Computed values

Crystal & Symmetry & Case & Functional & Remark & Result \\
\hline
CoNi$_{2}$Si$_{6}$(11-20) surface & P-3m1 & 5.7 Å thick layer & GGA-PBE & - & DOS within ~0.2 eV of E$_{F}$ 0.537 states/eV per atom \\
Mn2Fe3 & - & (001) film, about 13 Å thick ({310} on the underlying cubic axes), with Co for the outermost Mn & r2SCAN meta-GGA & - & DOS within ~0.2 eV of E$_{F}$ 0.826 states/eV per atom; spin polarization near the Fermi level 13.34 %; maximum site-projected spin moment 2.975 Bohr magnetons \\
ordered W$_{0.5}$Mo$_{0.5}$Si$_{2}$(100) surface & Cmmm & 6.7 Å thick layer & DFT-LDA & - & DOS within ~0.2 eV of E$_{F}$ 0.620 states/eV per atom \\
AlGeSr & - & thin film exposing the (11-20) face, ~11 Å thick, indexed on the ordered crystal's axes, outermost Al replaced by Ga & PBEsol+D3(BJ) & - & DOS within ~0.2 eV of E$_{F}$ 0.460 states/eV per atom \\
ordered W$_{0.75}$Mo$_{0.25}$Si$_{2}$(010) surface & Immm & 7.9 Å thick layer & GGA-PBE & - & DOS within ~0.2 eV of E$_{F}$ 0.631 states/eV per atom \\
CoGeIrSi(100) surface & P2$_{1}$ & 9.2 Å thick layer & GGA-PBEsol & - & DOS within ~0.2 eV of E$_{F}$ 0.794 states/eV per atom \\
Ga$_{4}$Ti$_{2}$Y(101) surface & I4/mmm & 8.3 Å thick layer & optB88-vdW & - & DOS within ~0.2 eV of E$_{F}$ 0.763 states/eV per atom \\
NiCu5 & P2/m & (001) surface, 12.5 Å film & GGA-PBEsol & - & DOS within ~0.2 eV of E$_{F}$ 0.500 states/eV per atom \\
Ag$_{2}$CuSn(010) surface & Pm & 20.6 Å thick layer & r2SCAN meta-GGA & - & DOS within ~0.2 eV of E$_{F}$ 0.272 states/eV per atom \\
ordered Hf$_{0.8}$Zr$_{0.2}$C(110) surface & C2/m & 6.2 Å thick layer & GGA-PBE & - & DOS within ~0.2 eV of E$_{F}$ 0.253 states/eV per atom \\
B2 RuSi(110) surface & - & 8.2 Å thick layer & DFT-LDA & doubtful & DOS within ~0.2 eV of E$_{F}$ 0.482 states/eV per atom \\
MnP-type CrP(010) surface & - & 4.5 Å thick layer & GGA-PBE & doubtful & DOS within ~0.2 eV of E$_{F}$ 1.035 states/eV per atom \\
NNb & - & thin film exposing the (11-20) face, ~9 Å thick & GGA-PBEsol & - & DOS within ~0.2 eV of E$_{F}$ 0.561 states/eV per atom \\
Sb & - & thin film exposing the (0001) face, around 11 angstroms thick, outermost antimony swapped out for tin & WC & - & DOS within ~0.2 eV of E$_{F}$ 0.584 states/eV per atom \\
CTi$_{2}$ & R-3m & - & DFT-LDA & - & DOS within ~0.2 eV of E$_{F}$ 0.608 states/eV per atom; average v$_{F}$ 2.934 10⁵ m/s \\
fcc Pd(001) surface & - & 5.8 Å thick layer & GGA-PBEsol & - & DOS within ~0.2 eV of E$_{F}$ 2.225 states/eV per atom \\